| crystal | system | theory | remark | distance of the departing oxygen atom from the attacked silicon atom [Å] | Si(attacked)–H(attacking, from the molecule) distance [Å] | distance d(H–H) between the molecule's attacking atom and the atom being transferred [Å] | d(O_leaving–H_transferred) [Å] |
|---|---|---|---|---|---|---|---|
| carbon-doped oxide (SiCOH) with two CH3 for every three Si (amorphous Si₂₇C₁₈O₄₅H₅₄ model) | reaction Si-O + H2 → Si-H + H-O of one molecule with one Si-O bond, product state for one representative 1.64 Å bond, attacked Si coordinated to 3 O and 1 C, leaving O coordinated to 2 Si at 138° to that bond | r²SCAN+rVV10 | the glass is a bond-switching model | 3.67 | 1.49 | 1.87 | 0.97 |